Calculated properties

crystal & system & functional & remark & result \\
\hline
hydroxylated (101) surface of α-cristobalite SiO2, 4.9 OH nm⁻², all single silanols & reaction O-GeH3* + O3 → O-GeH2(OOOH)* (oxidant's insertion; following O-H* + Ge2H6 → O-GeH3* + GeH4; the grafted Ge is bonded to one O of the surface; GeH3 = germyl), surface cell area 1.63 nm² & transition-state theory on r²SCAN+rVV10 & not checked against measurements; one determinant describes ozone poorly & log10 of the rate constant of crossing the barrier in s⁻¹ (from the adsorbed state, 300 °C) 10.3; log10 of the rate constant of crossing the barrier in s⁻¹ (from the adsorbed state, 400 °C) 10.5 \\
otherwise H-covered Si(001)-2×1 & reaction GeH3CH3(g) → GeH2CH3* + H* (dissociative adsorption) at neighbouring atoms of two dimers in one row (bare Si and bare Si), 2.36 nm² cell & transition-state theory on HSE06-D3(BJ)//r²SCAN+rVV10 & r2SCAN+rVV10 missed its lab check on barriers & log10 of the rate constant of crossing the barrier in s⁻¹ (from the adsorbed state, 800 °C) 11.5; log10 of the rate constant of crossing the barrier in s⁻¹ (from the adsorbed state, 1000 °C) 11.6 \\
NH2/NH-terminated β-Si3N4(0001) (6.0 and 6.0 nm⁻², respectively) & reaction N-AlEt2* + N2H4 → N-AlEt(NHNH2)* + C2H6 (co-reactant's ligand exchange; following N-H* + AlEt3 → N-AlEt2* + C2H6; the grafted Al is bonded to one N and two NH2 of the surface), 1.50 nm² surface cell & transition-state theory on HSE06-D3(BJ)//r²SCAN+rVV10 & r2SCAN+rVV10 missed its lab check on barriers; a higher saddle may lie on the way & log10 of the rate constant of crossing the barrier in s⁻¹ (from the adsorbed state, 100 °C) -6.7; log10 of the rate constant of crossing the barrier in s⁻¹ (from the adsorbed state, 200 °C) -2.6; log10 of the rate constant of crossing the barrier in s⁻¹ (from the adsorbed state, 300 °C) 0.1; log10 of the rate constant of crossing the barrier in s⁻¹ (from the adsorbed state, 400 °C) 2.0 \\
H/Ge(111) at a coverage of one H on every top-layer Ge atom & etch step (*Ge)2GeF2 + HF(g) + HF(g) → (*Ge)GeF3 + *GeH + HF(g) (HF breaking the Ge-Ge back bond, with a second HF as the proton's relay; once the site has reacted with 1 HF), 1.25 nm² supercell & transition-state theory on r²SCAN+rVV10 & this method missed its lab check on barriers; a lower path may exist & log10 of the rate constant of crossing the barrier in s⁻¹ (from the adsorbed state, 25 °C) -25.0; log10 of the rate constant of crossing the barrier in s⁻¹ (from the adsorbed state, 250 °C) -9.4; log10 of the rate constant of crossing the barrier in s⁻¹ (from the adsorbed state, 600 °C) -1.1 \\